When the CdI2/Mo0.75W0.25Te2 vdW heterojunction is calculated with r²SCAN+rVV10 with HSE06 band edges, the conduction-band edge of CdI2 above that of Mo0.75W0.25Te2 is 0.107 eV.

When TaNi3 (010)/ZrTe5 (010) is calculated with r²SCAN+rVV10, the interface separation energy is 2.32 J m-2, the closest atomic contact across the interface is 2.50 Å and the contact potential difference is -0.0190 eV.

When the TeO3 (01-12)/cubic HfO2 (110) heterointerface, lattice match 2 is calculated with r²SCAN+rVV10 with HSE06 band edges, the valence-band edge of TeO3 above that of HfO2 is -2.03 eV and the conduction-band edge of TeO3 above that of HfO2 is -4.32 eV.

We ran r2SCAN on Ta3SiN (space group #63) and found that its heat of formation is -0.84 eV per atom.

We ran r²SCAN+rVV10 on R-3c Al6Ge5(11-20) on R-3m YOF(0001) and found that its interface separation energy is 0.480 J m-2, its closest atomic contact across the interface is 1.85 Å and its interface dipole potential is 1.59 eV.

We ran HSE06 + SOC on the junction between Ge and AlAs, coherently strained to (110)-oriented Ge and found that its valence-band edge of Ge above that of AlAs is 1.26 eV, its calculated energy gap of Ge is 0.716 eV and its calculated energy gap of AlAs is 1.97 eV. As measured, the interface of Ge with AlAs has a valence band offset of 0.95 eV (in size, photoemission).

When BaGeO3 (001)/AlGaAs2 (001) [zincblende (100)] is calculated with r²SCAN+rVV10, the interface separation energy is 0.820 J m-2, the closest atomic contact across the interface is 1.92 Å and the interface dipole potential is -2.22 eV.

When the BeSiN2 (010)/tetragonal ZrO2 (100) heterointerface is calculated with r²SCAN+rVV10 with HSE06 band edges, the valence-band edge of BeSiN2 above that of ZrO2 is 1.41 eV and the conduction-band edge of BeSiN2 above that of ZrO2 is 2.22 eV.

When BaAs2P (space group #12) (carriers: holes) is calculated with HSE06 with spin-orbit coupling where it matters, averaged at 300 K, the HSE06 mean hole effective mass m_h* is 0.29 m0.

When Co2MnGe (111)/Sc2O2S (0001) is calculated with r²SCAN+rVV10, the closest atomic contact across the interface is 1.91 Å and the interface dipole potential is 0.471 eV.

When the CaAgP (10-10)/SrZnO2 (101) heterointerface is calculated with r²SCAN+rVV10 with HSE06 band edges, the valence-band edge of CaAgP above that of SrZnO2 is 2.78 eV and the conduction-band edge of CaAgP above that of SrZnO2 is -0.930 eV.

When P63/mmc Zn(0001) on R-3m KLaTe2(0001) is calculated with r²SCAN+rVV10 (remark: this method failed a lab check: work of separation), the interface separation energy is 0.267 J m-2.

When CaAgTl (space group P-6m2) is calculated with r2SCAN, the energy liberated by reaction with solid Al is 0.37 eV per Al atom and the first-step mass gain due to Al uptake is 3.1 %.

When AlInAs2 (100) [zincblende (110)]/Bi2OS2 (001) is calculated with r²SCAN+rVV10, the interface separation energy is 0.524 J m-2, the closest atomic contact across the interface is 2.43 Å and the interface dipole potential is 0.482 eV.

When Pnma SrHfO3(101) on Pnma LaAsTe(001) is calculated with r²SCAN+rVV10, the interface separation energy is 1.36 J m-2, the closest atomic contact across the interface is 2.59 Å and the interface dipole potential is -1.21 eV.

When CF on BiClTe is calculated with r²SCAN+rVV10, the binding energy per unit area is 11.3 meV/Å^2 and the vertical distance between the layers is 3.26 Å.

When the MgI2 (0001)/MoSe2 (0001) heterointerface is calculated with r²SCAN+rVV10 with HSE06 band edges, the valence-band edge of MgI2 above that of MoSe2 is -1.49 eV and the conduction-band edge of MgI2 above that of MoSe2 is 1.25 eV.

When Sc3InN (100)/LaVO4 (001) is calculated with r²SCAN+rVV10 (remark: this method failed a lab check: work of separation), the interface separation energy is 2.52 J m-2.

We ran r²SCAN+rVV10 with HSE06 band edges on the WS2/WSeTe vdW heterojunction and found that its conduction-band edge of WS2 above that of WSeTe is -0.593 eV.

We ran r²SCAN+rVV10 with HSE06 band edges on the Ba2ZnAs2 (010)/InSb (110) heterointerface and found that its valence-band edge of Ba2ZnAs2 above that of InSb is 0.102 eV and its conduction-band edge of Ba2ZnAs2 above that of InSb is 1.13 eV.

We ran r²SCAN+rVV10 with HSE06 band edges on P-3m1 SiTe2(01-11) on Fm-3m PbS(100) (remark: this method failed a lab check: a barrier's change between two metals on one substrate) and found that its hole barrier height is -0.164 eV.

We ran r²SCAN+rVV10 with HSE06 band edges on F-43m ZnTe(110) on Fm-3m CaSe(100) and found that its valence-band edge of ZnTe above that of CaSe is 0.600 eV and its conduction-band edge of ZnTe above that of CaSe is -0.213 eV.

When Pt3Te4 (0001)/LiAlGe (110) is calculated with r²SCAN+rVV10 (remark: this method failed a lab check: work of separation), the interface separation energy is 0.604 J m-2.

We ran r²SCAN+rVV10 with HSE06's edges on Zr2CdIn3 (space group #65) and found that its electron Schottky barrier in contact with GaN(10−10) from r2SCAN+rVV10 using HSE06 band edges is 1.16 eV and its hole Schottky barrier in contact with GaN(10−10) from r2SCAN+rVV10 using HSE06 band edges is 2.09 eV.

We ran r²SCAN+rVV10 on Bi2Al4O9 (100)/Cu2ZnGeTe4 (001) and found that its interface separation energy is 0.721 J m-2, its closest atomic contact across the interface is 1.80 Å and its interface dipole potential is -1.88 eV.

We ran r²SCAN+rVV10 with HSE06 band edges on an Ir (111) coating on corundum-type In2O3 (01−12) and found that its electron barrier height is 0.148 eV.

When SiGe (110)/NaCl (110), lattice match 2 is calculated with r²SCAN+rVV10, the interface separation energy is 0.414 J m-2, the closest atomic contact across the interface is 2.25 Å and the interface dipole potential is 1.48 eV.

We ran r²SCAN+rVV10 on Fm-3m Au(111) on I-42d ZnSnSb2(110) and found that its closest atomic contact across the interface is 2.59 Å and its interface dipole potential is 0.709 eV.

We ran r²SCAN+rVV10 on Co2MnGa (111)/Ru (0001) and found that its interface separation energy is 4.90 J m-2, its closest atomic contact across the interface is 2.44 Å and its contact potential difference is -0.868 eV.

We ran an estimate of the branch point (r²SCAN) on B4 ZnO and found that its E_CNL − E_V is 2.39 eV.

We ran r²SCAN+rVV10 with HSE06 band edges on hexagonal La (0001) deposited on AlGaN2 (010) [wurtzite (10-10)] (remark: this method failed a lab check: a barrier's change between two metals on one substrate) and found that its electron barrier height is 1.75 eV and its hole barrier height is 2.64 eV.

When PrH2 (111)/Bi2Te3 (0001) is calculated with r²SCAN+rVV10, the closest atomic contact across the interface is 3.16 Å and the interface dipole potential is -1.12 eV.